Crystal & Symmetry & Case & Method & Result \\
\hline
orthorhombic AlAsGaN & #25 & uniaxial strain ε = -2% along [001] & PBEsol & average volume per atom 15.9 Å³ per atom \\
tetragonal Hf$_{2}$N$_{4}$Si & #122 & +2.4% biaxial strain parallel to (001), zero out-of-plane strain & PBE & hole effective mass (harmonic mean over directions) 0.986 m₀; E$_{strained}$ − E$_{unstrained}$ 18.49 meV atom⁻¹; average in-plane stress (tensile positive) 9.667 GPa \\